When a substrate-free ultrathin film of anatase-type TiO₂ (parent space group I41/amd, (101) orientation, 6 cation layers) (2×1 cell, bare, doped with 2 In for Ti and 1 O vacancy per 39 Å² cell, dopants in the middle layers) is calculated with r2SCAN+rVV10 (remark: not checked against measurements; the k-mesh can miss a band edge), the ionisation energy (mean of both faces) is 7.71 eV, the electron affinity (mean of both faces) is 4.87 eV and the computed band gap (counting any surface states) is 2.84 eV.
We ran r2SCAN+rVV10 on a free-standing (001) film of 6 cation layers cut from monoclinic (P21/c) ZrO2 (2×1 cell, bare, doped with 1 La for Zr and 1 interstitial H per 54 Å² cell, dopants in the middle layers) (remark: not checked against measurements; the k-mesh can miss a band edge) and found that its ionisation energy (face with the higher vacuum level) is 8.12 eV, its ionisation energy (face with the lower vacuum level) is 7.96 eV, its electron affinity (face with the higher vacuum level) is 3.95 eV, its electron affinity (face with the lower vacuum level) is 3.78 eV and its computed band gap (counting any surface states) is 4.18 eV.
We ran one-shot HSE06 on r2SCAN+rVV10 orbitals and geometries on an isolated HfO₂(100) slab of 8 cation layers cleaved from the bulk polar orthorhombic Pmn21 phase (indexed on a 3.4 × 5.1 × 3.8 Å cell, with 2 H2O taken up on each face per 39 Å² cell) (remark: this method missed its lab check; sensitive to the arrangement of H; the k-mesh can miss a band edge) and found that its ionisation energy (from the bulk band edge, mean of both faces) is 7.67 eV.
When a free-standing (100) film of 6 cation layers cut from rutile (P42/mnm) GeO2 (2×2 cell, with 5 H2O taken up on each face per 51 Å² cell) is calculated with r2SCAN+rVV10 (remark: the same calculation in HSE06 missed its lab check; some molecules are loosely bound and turn easily; sensitive to the arrangement of H; the k-mesh can miss a band edge), the ionisation energy (from the bulk band edge, mean of both faces) is 6.56 eV.
We ran one-shot HSE06 on r2SCAN+rVV10 orbitals and geometries on a Pca2_1 Hf₀.₅Zr₀.₅O₂ (111) slab in vacuum (6 cation layers) (polar axis c, Hf and Zr in alternate planes, with 1 × (OH⁻ added on the positive face and H⁺ added on the negative face), doped with 2 Gd for Hf and 1 O vacancy per 45 Å² cell, dopants in the middle layers) (remark: not checked against measurements; the doped film is only metastable; sensitive to the arrangement of H; the k-mesh can miss a band edge; 4f levels left out) and found that its ionisation energy (polarization's positive face) is 7.35 eV, its ionisation energy (polarization's negative face) is 6.33 eV, its electron affinity (polarization's positive face) is 2.37 eV, its electron affinity (polarization's negative face) is 1.35 eV and its computed band gap (counting any surface states) is 4.98 eV.
When a free-standing brookite TiO₂(111) slab with 4 cation layers (indexed on a 9.2 × 5.4 × 5.1 Å cell, with 4 H2O taken up on each face per 74 Å² cell) is calculated with one-shot HSE06 on r2SCAN+rVV10 orbitals and geometries (remark: this method missed its lab check; sensitive to the arrangement of H; the k-mesh can miss a band edge), the ionisation energy (from the bulk band edge, mean of both faces) is 7.37 eV.
When a free-standing (001) film of 6 cation layers cut from monoclinic (P21/c) ZrO2 (2×1 cell, bare, doped with 1 Ta for Zr and 1 N for O per 54 Å² cell, dopants in the second cation layer) is calculated with r2SCAN+rVV10 (remark: not checked against measurements; the k-mesh can miss a band edge), the ionisation energy (face near the dopants) is 8.01 eV, the ionisation energy (far face) is 7.75 eV, the electron affinity (face near the dopants) is 4.05 eV, the electron affinity (far face) is 3.79 eV and the computed band gap (counting any surface states) is 3.96 eV.
We ran r2SCAN+rVV10 on a Pca2_1 ZrO₂ (001) slab in vacuum (8 cation layers) (polar axis c, with 2 H2O taken up on each face per 27 Å² cell, faces named by its polarization as cut) (remark: not checked against measurements; the film left that phase as it relaxed, and what it became depends on the search; sensitive to the arrangement of H; the k-mesh can miss a band edge) and found that its ionisation energy (polarization's negative face) is 5.24 eV, its electron affinity (polarization's positive face) is 0.73 eV and its electron affinity (polarization's negative face) is 0.74 eV.
We ran r2SCAN+rVV10 on a Pca2_1 HfO₂ (010) slab in vacuum (6 cation layers) (polar axis c, 2×1 cell, bare, doped with 2 Al for Hf and 1 O vacancy per 53 Å² cell, dopants in the second cation layer at the face with the higher vacuum level before doping) (remark: not checked against measurements; the k-mesh can miss a band edge) and found that its ionisation energy (face with the higher vacuum level before doping) is 7.75 eV, its ionisation energy (face with the lower vacuum level before doping) is 8.11 eV, its electron affinity (face with the higher vacuum level before doping) is 3.45 eV, its electron affinity (face with the lower vacuum level before doping) is 3.81 eV and its computed band gap (counting any surface states) is 4.31 eV.
When a slab model of the monoclinic HfO₂ (111) surface (P21/c, free-standing, 6 cation layers) (bare, doped with 1 Si for Hf per 49 Å² cell, dopants in the second cation layer) is calculated with one-shot HSE06 on r2SCAN+rVV10 orbitals and geometries (remark: not checked against measurements; the k-mesh can miss a band edge), the ionisation energy (face near the dopants) is 7.68 eV, the ionisation energy (far face) is 7.71 eV, the electron affinity (face near the dopants) is 2.08 eV, the electron affinity (far face) is 2.10 eV and the computed band gap (counting any surface states) is 5.61 eV.
We ran one-shot HSE06 on r2SCAN+rVV10 orbitals and geometries on a slab model of the monoclinic Hf₀.₅Zr₀.₅O₂ (-111) surface (P21/c, free-standing, 6 cation layers) (Hf and Zr in alternate planes, 2×1 cell, bare, doped with 2 La for Hf and 1 O vacancy per 88 Å² cell, dopants in the second cation layer) (remark: not checked against measurements; the k-mesh can miss a band edge) and found that its ionisation energy (face near the dopants) is 7.40 eV, its ionisation energy (far face) is 7.57 eV, its electron affinity (face near the dopants) is 2.64 eV, its electron affinity (far face) is 2.81 eV and its computed band gap (counting any surface states) is 4.76 eV.
We ran HSE06 on r2SCAN+rVV10 geometries on a free-standing (001) film of 6 cation layers cut from tetragonal (P42/nmc) Hf0.5Zr0.5O2 (indexed on a 3.6 × 3.6 × 5.2 Å cell, Hf and Zr in alternate planes, with 1 × (O replaced by 2 Cl) on each face per 26 Å² cell) (remark: this method missed its lab check; it may have no barrier to the lower form; only metastable; the k-mesh can miss a band edge) and found that its ionisation energy (from the bulk band edge, mean of both faces) is 10.02 eV.
We ran one-shot HSE06 on r2SCAN+rVV10 orbitals and geometries on a slab model of the monoclinic Hf₀.₅Zr₀.₅O₂ (-111) surface (P21/c, free-standing, 6 cation layers) (Hf and Zr in alternate planes, bare, doped with 2 Ga for Hf and 1 O vacancy per 44 Å² cell, dopants in the second cation layer) (remark: not checked against measurements; includes a move of the O vacancy to the surface; the k-mesh can miss a band edge) and found that its ionisation energy (face near the dopants) is 7.51 eV, its ionisation energy (far face) is 7.57 eV, its electron affinity (face near the dopants) is 2.33 eV, its electron affinity (far face) is 2.39 eV and its computed band gap (counting any surface states) is 5.18 eV.
We ran r2SCAN+rVV10 on a free-standing (101) film of 6 cation layers cut from anatase (I41/amd) TiO2 (2×1 cell, bare, doped with 1 Hf for Ti per 39 Å² cell, dopants in the middle layers) (remark: not checked against measurements; the k-mesh can miss a band edge) and found that its ionisation energy (face with the higher vacuum level) is 7.73 eV, its ionisation energy (face with the lower vacuum level) is 7.66 eV, its electron affinity (face with the higher vacuum level) is 5.08 eV, its electron affinity (face with the lower vacuum level) is 5.01 eV and its computed band gap (counting any surface states) is 2.65 eV.
We ran one-shot HSE06 on r2SCAN+rVV10 orbitals and geometries on a free-standing (110) film of 6 cation layers cut from rutile (P42/mnm) GeO2 (2×1 cell, bare, doped with 2 Sc for Ge and 1 O vacancy per 36 Å² cell, dopants in the second cation layer) (remark: not checked against measurements; the k-mesh can miss a band edge) and found that its ionisation energy (face near the dopants) is 6.92 eV, its ionisation energy (far face) is 9.06 eV, its electron affinity (face near the dopants) is 4.94 eV, its electron affinity (far face) is 7.08 eV and its computed band gap (counting any surface states) is 1.98 eV.
We ran r2SCAN+rVV10 on a free-standing (001) film of 6 cation layers cut from monoclinic (P21/c) ZrO2 (2×1 cell, bare, doped with 1 Ge for Zr per 54 Å² cell, dopants in the second cation layer) (remark: not checked against measurements; the k-mesh can miss a band edge) and found that its ionisation energy (face near the dopants) is 8.08 eV, its ionisation energy (far face) is 7.94 eV, its electron affinity (face near the dopants) is 3.99 eV, its electron affinity (far face) is 3.85 eV and its computed band gap (counting any surface states) is 4.09 eV.
We ran one-shot HSE06 on r2SCAN+rVV10 orbitals and geometries on a freestanding corundum-type Al₂O₃ (α phase, R-3c) nanosheet with (0001) faces and a thickness of 7 cation layers (indexed on a 4.8 × 4.8 × 13.0 Å cell, 2×2 cell, bare, doped with 2 Ca for Al and 1 O vacancy per 78 Å² cell, dopants in the second cation layer) (remark: not checked against measurements; the k-mesh can miss a band edge) and found that its ionisation energy (face near the dopants) is 6.71 eV, its ionisation energy (far face) is 6.99 eV, its electron affinity (face near the dopants) is 1.28 eV, its electron affinity (far face) is 1.56 eV and its computed band gap (counting any surface states) is 5.43 eV.
When a free-standing (001) film of 6 cation layers cut from monoclinic (P21/c) HfO2 (2×1 cell, bare, doped with 1 Ta for Hf and 1 N for O per 53 Å² cell, dopants in the outermost cation layer) is calculated with r2SCAN+rVV10 (remark: not checked against measurements; the k-mesh can miss a band edge), the ionisation energy (face near the dopants) is 6.93 eV, the ionisation energy (far face) is 7.34 eV, the electron affinity (face near the dopants) is 3.20 eV, the electron affinity (far face) is 3.61 eV and the computed band gap (counting any surface states) is 3.73 eV.
We ran one-shot HSE06 on r2SCAN+rVV10 orbitals and geometries on a free-standing (111) film of 6 cation layers cut from cubic (fluorite, Fm-3m) CeO2 (1×2 cell, bare, doped with 2 Gd for Ce and 1 O vacancy per 102 Å² cell, dopants in the outermost cation layer) (remark: not checked against measurements; the k-mesh can miss a band edge; 4f levels left out) and found that its ionisation energy (face near the dopants) is 6.82 eV and its ionisation energy (far face) is 7.13 eV.
When a free-standing (0001) film of 7 cation layers cut from wurtzite (P63mc) AlN (2×2 cell, with 3 × (OH⁻ added on the positive face and H⁺ added on the negative face), doped with 1 Lu for Al per 33 Å² cell, dopants in the middle layers) is calculated with one-shot HSE06 on r2SCAN+rVV10 orbitals and geometries (remark: not checked against measurements; sensitive to the arrangement of H; the k-mesh can miss a band edge; 4f levels left out), the ionisation energy (polarization's positive face) is 6.02 eV, the ionisation energy (polarization's negative face) is 4.29 eV, the electron affinity (polarization's positive face) is 2.55 eV, the electron affinity (polarization's negative face) is 0.82 eV and the computed band gap (counting any surface states) is 3.47 eV.
We ran one-shot HSE06 on r2SCAN+rVV10 orbitals and geometries on an isolated slab of 6 cation layers cleaved from bulk rutile GeO₂ (P42/mnm) along the (110) plane (2×1 cell, bare, doped with 2 Al for Ge and 1 O vacancy per 36 Å² cell, dopants in the middle layers) (remark: not checked against measurements; the k-mesh can miss a band edge) and found that its ionisation energy (face with the higher vacuum level) is 9.07 eV, its ionisation energy (face with the lower vacuum level) is 9.02 eV, its electron affinity (face with the higher vacuum level) is 5.76 eV, its electron affinity (face with the lower vacuum level) is 5.71 eV and its computed band gap (counting any surface states) is 3.31 eV.
We ran r2SCAN+rVV10 on a substrate-free Hf₀.₅Zr₀.₅O₂ film 6 cation layers thick, cut parallel to the (101) plane of the tetragonal P42/nmc crystal (indexed on a 3.6 × 3.6 × 5.2 Å cell, Hf and Zr in alternate planes, bare, doped with 1 Ce for Hf per 45 Å² cell, dopants in the second cation layer) (remark: not checked against measurements; the k-mesh can miss a band edge) and found that its ionisation energy (face near the dopants) is 7.09 eV, its ionisation energy (far face) is 7.15 eV, its electron affinity (face near the dopants) is 5.11 eV, its electron affinity (far face) is 5.17 eV and its computed band gap (counting any surface states) is 1.98 eV.
We ran r2SCAN+rVV10 on an isolated slab of 6 cation layers cleaved from bulk rutile TiO₂ (P42/mnm) along the (110) plane (2×1 cell, bare, doped with 1 Ta for Ti and 1 N for O per 38 Å² cell, dopants in the second cation layer) (remark: not checked against measurements; the k-mesh can miss a band edge) and found that its ionisation energy (face near the dopants) is 7.55 eV, its ionisation energy (far face) is 7.44 eV, its electron affinity (face near the dopants) is 5.39 eV, its electron affinity (far face) is 5.28 eV and its computed band gap (counting any surface states) is 2.17 eV.
When a substrate-free ZrO₂ film 6 cation layers thick, cut parallel to the (101) plane of the tetragonal P42/nmc crystal (indexed on a 3.6 × 3.6 × 5.2 Å cell, bare, doped with 2 In for Zr and 1 O vacancy per 45 Å² cell, dopants in the middle layers) is calculated with one-shot HSE06 on r2SCAN+rVV10 orbitals and geometries (remark: not checked against measurements; the doped film is only metastable; the k-mesh can miss a band edge), the ionisation energy (face with the higher vacuum level) is 7.90 eV, the ionisation energy (face with the lower vacuum level) is 7.58 eV, the electron affinity (face with the higher vacuum level) is 2.78 eV, the electron affinity (face with the lower vacuum level) is 2.46 eV and the computed band gap (counting any surface states) is 5.12 eV.
When a free-standing (0001) film of 10 cation layers cut from wurtzite (P63mc) ZnO (2×2 cell, with 2 × (OH⁻ added on the positive face and H⁺ added on the negative face) per 36 Å² cell) is calculated with r2SCAN+rVV10 (remark: the same calculation in HSE06 missed its lab check; sensitive to the arrangement of H; the k-mesh can miss a band edge), the ionisation energy (from the bulk band edge, polarization's positive face) is 4.55 eV and the ionisation energy (from the bulk band edge, polarization's negative face) is 4.61 eV.
When a β-Ga₂O₃(100) slab in vacuum (6 cation layers, bulk space group C2/m) (indexed on a 12.2 × 3.0 × 5.8 Å cell, 2×1 cell, bare, doped with 2 Mg for Ga and 1 O vacancy per 35 Å² cell, dopants in the outermost cation layer) is calculated with r2SCAN+rVV10 (remark: not checked against measurements; the k-mesh can miss a band edge), the ionisation energy (face near the dopants) is 6.79 eV, the ionisation energy (far face) is 7.03 eV, the electron affinity (face near the dopants) is 4.12 eV, the electron affinity (far face) is 4.36 eV and the computed band gap (counting any surface states) is 2.67 eV.
We ran r2SCAN+rVV10 on a free-standing (100) film of 6 cation layers cut from cubic (fluorite, Fm-3m) CeO2 (with 1 × (O added as a peroxide) on each face per 29 Å² cell) (remark: the same calculation in HSE06 missed its lab check; the k-mesh can miss a band edge) and found that its ionisation energy (from the bulk band edge, mean of both faces) is 7.87 eV.
We ran HSE06 on r2SCAN+rVV10 geometries on the 2-cation-layer free-standing (110) slab of α-PbO₂-structured SnO₂ (Pbcn) (indexed on a 4.7 × 5.7 × 5.2 Å cell, bare) (remark: not checked against measurements; the k-mesh can miss a band edge) and found that its ionisation energy (mean of both faces) is 8.41 eV, its electron affinity (mean of both faces) is 5.37 eV and its computed band gap (counting any surface states) is 3.05 eV.
When a 8-cation-layer (0001) free-standing slab of La₂O₃ in the hexagonal P-3m1 phase (indexed on a 3.9 × 3.9 × 6.1 Å cell, bare) is calculated with one-shot HSE06 on r2SCAN+rVV10 orbitals and geometries (remark: not checked against measurements; the k-mesh can miss a band edge), the ionisation energy (mean of both faces) is 6.40 eV, the electron affinity (mean of both faces) is 0.94 eV and the computed band gap (counting any surface states) is 5.46 eV.
When an isolated slab of 6 cation layers cleaved from bulk rutile GeO₂ (P42/mnm) along the (110) plane (2×1 cell, bare, doped with 2 La for Ge and 1 O vacancy per 36 Å² cell, dopants in the outermost cation layer) is calculated with r2SCAN+rVV10 (remark: not checked against measurements; the k-mesh can miss a band edge), the ionisation energy (face near the dopants) is 4.64 eV, the ionisation energy (far face) is 8.19 eV, the electron affinity (face near the dopants) is 2.42 eV, the electron affinity (far face) is 5.97 eV and the computed band gap (counting any surface states) is 2.22 eV.
When an isolated slab of 6 cation layers cleaved from bulk rutile TiO₂ (P42/mnm) along the (110) plane (2×1 cell, bare, doped with 2 Sc for Ti and 1 O vacancy per 38 Å² cell, dopants in the second cation layer) is calculated with one-shot HSE06 on r2SCAN+rVV10 orbitals and geometries (remark: not checked against measurements; the k-mesh can miss a band edge), the ionisation energy (face near the dopants) is 7.77 eV and the ionisation energy (far face) is 8.27 eV.
We ran one-shot HSE06 on r2SCAN+rVV10 orbitals and geometries on an isolated slab of 6 cation layers cleaved from bulk rutile TiO₂ (P42/mnm) along the (110) plane (2×1 cell, bare, doped with 2 Sm for Ti and 1 O vacancy per 38 Å² cell, dopants in the middle layers) (remark: not checked against measurements; the k-mesh can miss a band edge; 4f levels left out) and found that its ionisation energy (face with the higher vacuum level) is 8.57 eV and its ionisation energy (face with the lower vacuum level) is 8.12 eV.